DFT results

| Crystal | Symmetry | System | Theory | Result |
|---|---|---|---|---|
| Ti4CuAl5 | #156 | neutral Ti vacancy (site 4 of 4), calculated in a cell of 40 atoms | DFT (r2SCAN) | DOS near EF (about ±0.4 eV) 0.679 states/eV per atom |
| Hf6O | #148 | substitutional Zr impurity at the Hf site, substituted fraction x = 1/24 | BLYP | DOS near EF (about ±0.4 eV) 0.620 states/eV per atom |
| gamma-TiAl | P4/mmm | Mg substituting for Al, 6.25% Mg | OFR2 | DOS near EF (about ±0.4 eV) 0.888 states/eV per atom |
| CeIrIn5 | #123 | substitutional Ga impurity at the In site (12-fold site), substituted fraction x = 1/20 | DFT (r2SCAN) | DOS near EF (about ±0.4 eV) 0.534 states/eV per atom; spin polarisation near the Fermi level 30.61 %; highest spin moment of any atom 0.883 Bohr magnetons |
| ordered In1.5Ga1.5S4 | #44 | neutral In vacancy (4-fold site), calculated in a cell of 28 atoms | DFT-PBEsol | DOS near EF (about ±0.4 eV) 0.111 states/eV per atom |
| Y7Co2Te2 | #44 | substitutional Se impurity at the Te site (8-fold site), substituted fraction x = 1/6 | r²SCAN+rVV10+SOC | DOS near EF (about ±0.4 eV) 0.844 states/eV per atom |
| NbRu2Pt | #123 | neutral Pt vacancy, calculated in a cell of 32 atoms | MS-B86bl | DOS near EF (about ±0.4 eV) 0.770 states/eV per atom |
| Zr3PtPd2Al3 | #157 | - | DFT (r2SCAN) | DOS near EF (about ±0.4 eV) 0.638 states/eV per atom |
| Zr3Pd4 | #148 | substitutional In impurity at the Pd site (site 2 of 3), substituted fraction x = 1/16 | HISS | DOS near EF (about ±0.4 eV) 0.480 states/eV per atom |
| MgZnGaAl2 | I4mm | In substituting for Al, 1 in 10 | DFT (r2SCAN) | DOS near EF (about ±0.4 eV) 0.215 states/eV per atom |
| Au6Ag5Ge | #71 | - | DFT-PBEsol | DOS near EF (about ±0.4 eV) 0.310 states/eV per atom |
| Sc2Cr2CSi2 | #12 | neutral Cr-on-Sc antisite, calculated in a cell of 28 atoms | DFT-PBEsol | DOS near EF (about ±0.4 eV) 0.529 states/eV per atom; spin polarisation near the Fermi level 13.06 %; total spin moment per cell 2.756 Bohr magnetons; highest spin moment of any atom 2.356 Bohr magnetons |
| PtPd14Cu | #38 | neutral Pt-on-Pd antisite (site 3 of 7), calculated in a cell of 48 atoms | hybrid DFT (HSE06) | DOS near EF (about ±0.4 eV) 1.172 states/eV per atom |
| In3Cu2Co2Sb3 | #156 | substitutional Ru impurity at the Co site (next to 1 Cu, 1 In and 6 Sb), substituted fraction x = 1/6 | r²SCAN-L | DOS near EF (about ±0.4 eV) 0.470 states/eV per atom |
| BaCu2Al3 | #191 | substitutional Ni impurity at the Cu site, substituted fraction x = 1/12 | DFT-PBEsol | DOS near EF (about ±0.4 eV) 0.404 states/eV per atom |
| TaSn2S4Se2 | #12 | - | DFT (LDA) | DOS near EF (about ±0.4 eV) 0.275 states/eV per atom |
| Y2Ni3AlSi4 | #115 | neutral Al self-interstitial, calculated in a cell of 30 atoms | DFT (r2SCAN) | DOS near EF (about ±0.4 eV) 0.278 states/eV per atom |
| TiNi5Cu2 | #139 | - | HISS | DOS near EF (about ±0.4 eV) 0.309 states/eV per atom |
| PdTl2 | #140 | - | DFT (LDA) | DOS near EF (about ±0.4 eV) 0.427 states/eV per atom |
| Ta5W4Co | #123 | - | vdW-DF2 | DOS near EF (about ±0.4 eV) 0.748 states/eV per atom |
| SrCaAuSi3 | #69 | - | rev-vdW-DF2 | DOS near EF (about ±0.4 eV) 0.210 states/eV per atom |
| Y5ScSb6 | C2/m | Ge substituting for Sb (site 2 of 2), 1 in 18 | DFT-PBEsol | DOS near EF (about ±0.4 eV) 0.213 states/eV per atom |
| Mg4Ta3TiN8 | #166 | - | r²SCAN+SOC | DOS near EF (about ±0.4 eV) 0.273 states/eV per atom |
| ZrRh6Ge4 | #187 | neutral Zr-on-Ge antisite (9-fold site), calculated in a cell of 33 atoms | DFT (r2SCAN) | DOS near EF (about ±0.4 eV) 0.451 states/eV per atom |
| CaAu2 | Imma | neutral Ca vacancy, 24-atom cell | r²SCAN+D4 | DOS near EF (about ±0.4 eV) 0.288 states/eV per atom |
| Sc2Pt9Zn | #123 | neutral Sc vacancy, calculated in a cell of 24 atoms | hybrid DFT (HSE06) | DOS near EF (about ±0.4 eV) 0.640 states/eV per atom |
| Zr2S | P-3m1 | - | r²SCAN+SOC | DOS near EF (about ±0.4 eV) 0.431 states/eV per atom |
| Ba2SrPt7B2 | C2/m | neutral B vacancy, 36-atom cell | BEEF-vdW | DOS near EF (about ±0.4 eV) 0.308 states/eV per atom |
| Au4Ag2CdSn2 | #8 | - | r²SCAN+SOC | DOS near EF (about ±0.4 eV) 0.307 states/eV per atom |
| ZrPtNi2Pd2 | Imm2 | - | HISS | DOS near EF (about ±0.4 eV) 0.486 states/eV per atom; Hill shear modulus 80.43 GPa; Hill Young's modulus EH 213.8 GPa; highest Γ-point phonon frequency of the simulation cell 364.5 1/cm; Voigt-Reuss-Hill Poisson ratio ν_VRH 0.329; longitudinal wave velocity of the polycrystalline aggregate 5.141 km s⁻¹ |
| L10 VIr | - | substitutional W impurity at the vanadium site, substituted fraction x = 1/16 | hybrid DFT (HSE06) | DOS near EF (about ±0.4 eV) 0.690 states/eV per atom |
| Ba4ScBi3O12 | #229 | - | TM | DOS near EF (about ±0.4 eV) 0.155 states/eV per atom |